DFT results

| Formula | System | Method | Remark | Eb relative to 4 isolated H atoms (Eb > 0 if bound), EF at the valence band maximum of Si0.75Ge0.25 [eV] | Binding energy relative to 4 free H atoms (positive if bound), Fermi level at the CBM of Si0.75Ge0.25 [eV] |
|---|---|---|---|---|---|
| Si vacancy with added 4 H near the interface of pseudomorphic Si0.75Ge0.25 on Si(001) | distance from interface 1 into the Si0.75Ge0.25: 3.4 Å | HISS | one site in one model; not checked against measurements | 12.60 | 11.52 |